With r2SCAN on HSE06 geometries, we obtain for Be on C's site next to Be on C's site in C (space group Fd-3m) (charge 0, spin 1, about C3v symmetry, nucleus: C with 4 C at 1.54 to 1.55 Å, 2.46 Å from the atom with the most spin, mean of 3 alike) (remark: in a test radical the isotropic part was over 25% off the all-electron value) an isotropic ¹³C hyperfine coupling a of 6.35 MHz and an axial ¹³C hyperfine coupling b (A∥ = a + 2b) of 1.73 MHz. With DD-PBE0 on HSE06 geometries, we obtain for Pd incorporated on the Si sublattice in 4H-SiC (4H polytype, charge +1, spin 1/2, on the hexagonal site of Si, about C3v symmetry, nucleus: C with 4 Si at 1.88 to 1.89 Å, 6.36 Å from the atom with the most spin, mean of 3 alike) an isotropic ¹³C hyperfine coupling a of 7.92 MHz, an axial ¹³C hyperfine coupling b (A∥ = a + 2b) of 1.34 MHz and a net spin on the atom (in its Voronoi cell) of 0.013 electrons.